Q: What does r2SCAN meta-GGA give for As substituting for Si at the coincidence interface of Si-terminated CoSi2(111) with Ru(0001) (one solute atom per 0.86 nm², matched at 7:13 surface cells, rotated by 5.2°, Ru strained by 2% and 2%) (remark: not checked against measurements; an idealized interface, with no sites tried inside the Ru)?
A: The segregation energy at the most stable site, relative to a substitutional site in bulk CoSi2 (negative = favorable segregation) is -0.24 eV.

Task: estimate the transition-state theory on r2SCAN+rVV10 result for the reaction O-H* + Ru(C6H6)(chd) → O-Ru(chd)(C6H6·H)* (Ru(C6H6)(chd) = (benzene)(1,3-cyclohexadiene)ruthenium) on model native oxide of W: a-WO3, 4.1 OH nm⁻² (lateral cell area 1.46 nm², under 10 Pa of gas) (remark: this method missed its lab check on sticking probabilities; a lower path may exist; one patch of a glass that a learned potential made; the product can fall back, so it assumes a further step that takes 1 s; with estimated vibrations).
Answer: log10(r_net / s⁻¹) per site at 150 °C, competing reactions neglected -6.4, log10(r_net / s⁻¹) per site at 250 °C, competing reactions neglected -8.2, log10(r_net / s⁻¹) per site at 350 °C, competing reactions neglected -9.3 and log10(r_net / s⁻¹) per site at 450 °C, competing reactions neglected -10.2

Q: What does RPBE + transition-state theory with r2SCAN vibrations give for the Ir adatom on fcc Ir(111) (ideal cut) (remark: the same calculation in r2SCAN missed its lab check)?
A: The log10 D of the defect itself, not weighted by its concentration, in cm²/s at 300 °C is -6.2, the log10 of the thickness–diffusivity product δD_s for surface diffusion in cm³ s⁻¹ at 100 °C is -36.7, the log10 of the thickness–diffusivity product δD_s for surface diffusion in cm³ s⁻¹ at 300 °C is -27.3 and the log10 of the thickness–diffusivity product δD_s for surface diffusion in cm³ s⁻¹ at 400 °C is -24.8.

Task: estimate the ωB97X-D3(BJ) result for gaseous Hf(NEtMe)2⁻ (doublet, anion of: bis(ethylmethylamido)hafnium) (remark: more diffuse functions might bind the anion more).
Answer: Hirshfeld atomic charge of Hf -0.16 e, Hirshfeld charge on each ethylmethylamido ligand -0.42 e, Hirshfeld spin on Hf 0.95 and Hirshfeld spin population on each ethylmethylamido ligand 0.02

Task: estimate the harmonic transition-state theory on rev-vdW-DF2 result for the reaction Ni(tmeda)Cl2* + Al* → Ni(tmeda)Cl* + AlCl* on Al/Ni-terminated NiAl(110) (tmeda: tetramethylethylenediamine) (remark: this method missed its lab check on barriers).
Answer: log10 of the forward rate constant in site⁻¹ s⁻¹ at 200 °C and unit coverages 11.3, log10 of the forward rate constant in site⁻¹ s⁻¹ at 300 °C and unit coverages 11.5, log10 of the forward rate constant in site⁻¹ s⁻¹ at 400 °C and unit coverages 11.7 and log10 of the reverse rate coefficient in s⁻¹ per surface site at 300 °C, for unit coverages of the reacting species -6.0

Q: What does rev-vdW-DF2 give for cyclo[C(CH2CH3)(SiH3)CHCHCHCH] adsorbed on Si-terminated CoSi2(111) (remark: this method missed its lab check)?
A: The binding energy to the surface (negative if bound) is -0.59 eV and the formation energy E_f with respect to gaseous CH4, SiH4 and H2 is 6.62 eV.

Q: What does ωB97X-D3(BJ) give for the reactant complex of the gas-phase oxidative addition Ru(CH3)Cp(CO) + HCl → RuH(CH3)CpCl(CO) (singlet)?
A: The relative entropy at 298 K and 1 bar (vs. separated reactants) is -140.4 J/(mol K) and the Hirshfeld charge of the first reactant fragment is -0.18 e.

Task: estimate the HSE06 on r2SCAN geometries result for an O atom (bonded to 2 In and 2 Zn; 3.81 Å from the defect) at an O vacancy (charge +2; the missing O was bonded to 3 In; nearest metals In at 2.1 Å, In at 2.2 Å, In at 2.3 Å, In at 3.2 Å and In at 3.3 Å) in In-Ga-Zn oxide (amorphous, 3:1:1 metal atomic ratio) (remark: such values missed their lab check; a learned potential made the glass).
Answer: oxygen-17 quadrupolar coupling C_Q 2.44 MHz

Task: estimate the r2SCAN meta-GGA result for Cu3Sn [#194] (remark: not checked against measurements).
Answer: electron-phonon coupling parameter 0.311, a-axis transport EPC constant 0.361, transport electron-phonon coupling strength λtr for current along c 0.303 and logarithmic average phonon frequency ω_log 11.2 meV

Task: estimate the r2SCAN on HSE06 geometries result for Zn incorporated on the Si sublattice in alpha-quartz silica (charge -1, spin 1/2, about C2 symmetry, nucleus: Si with 4 O at 1.60 to 1.61 Å, 4.1 Å from the atom with the most spin, mean of 2 alike).
Answer: Voronoi spin population of the atom 0.001 electrons

Task: estimate the CCSD(T)//ωB97X-D3(BJ) result for the gas-phase dissociative ionization e⁻ + AlMe2(OEt) → AlMe2⁺ + OEt + 2 e⁻ (remark: not checked against measurements; a structure keeps a stray imaginary mode).
Answer: thermodynamic energy threshold E_thr at 0 K 11.25 eV

Task: estimate the scalar-relativistic r2SCAN result for an isolated neutral Sr–I atom pair (unrestricted formalism, lowest electronic state obtained).
Answer: number of excess majority-spin electrons at a distance of 2.6 Å 1

Task: estimate the r2SCAN + T-matrix and Boltzmann transport result for Mo on Ga's site in zinc-blende GaAs [F-43m] (charge +1, 2 unpaired electrons, no free-carrier scattering, 1e20 defects/cm³) (remark: this method missed its lab check on dopants that give free carriers; leaves out scattering by the defect's spin or reorientation).
Answer: LTC at room temperature with the defect modelled solely by its mass difference ΔM 39.8 W/m-K

Task: estimate the r2SCAN on HSE06 geometries result for a N–N defect pair (N_i–N_i) in m-hafnium oxide (charge -1, spin 1/2, about Ci symmetry, nucleus: O with 3 Hf at 2.03 to 2.22 Å and 1 N at 2.18 Å, 2.18 Å from the atom with the most spin, mean of 2 alike) (remark: in a test radical the isotropic part was over 25% off the all-electron value).
Answer: ¹⁷O isotropic hyperfine coupling constant 1.62 MHz and anisotropic ¹⁷O hyperfine coupling constant b (A∥ = a + 2b) 0.21 MHz

Task: estimate the harmonic transition-state theory on r2SCAN+rVV10//rev-vdW-DF2 result for SiBr4* → SiBr3* + Br* on Si-terminated HfSi(210) (b < c < a) (remark: the same calculation in rev-vdW-DF2 missed its lab check on barriers).
Answer: decadic logarithm of the forward rate coefficient in s⁻¹ at 200 °C 10.6, decadic logarithm of the forward rate coefficient in s⁻¹ at 300 °C 11.0, decadic logarithm of the forward rate coefficient in s⁻¹ at 400 °C 11.2, log10 of the reverse rate coefficient in s⁻¹ per surface site at 300 °C, for unit coverages of the reacting species -10.8 and log10 of the reactive sticking coefficient at 300 °C 0.0

Q: What does HSE06 on r2SCAN geometries give for an O atom (neighbours Zn at 2.04 Å (which has 5 O), In at 2.06 Å (4 O), In at 2.09 Å (6 O); 2.65 Å from the defect) at an O vacancy (charge +1; the missing O was bonded to 1 In, 1 Ga and 2 Zn; nearest metals Ga at 1.8 Å, In at 2.0 Å, Zn at 2.6 Å, Zn at 2.8 Å and Zn at 2.9 Å) in In-Ga-Zn oxide (amorphous, 3:1:2 metal atomic ratio) (remark: not checked against measurements; a learned potential made the glass; the structure isn't a minimum in HSE06; this form is never the stable one in HSE06)?
A: The Fermi contact coupling A_iso of ¹⁷O is -65.0 MHz, the ¹⁷O hyperfine tensor eigenvalue closest to zero is -44.0 MHz, the oxygen-17 principal hyperfine parameter A of intermediate magnitude is -45.0 MHz and the largest-magnitude principal value of the ¹⁷O hyperfine tensor is -106 MHz.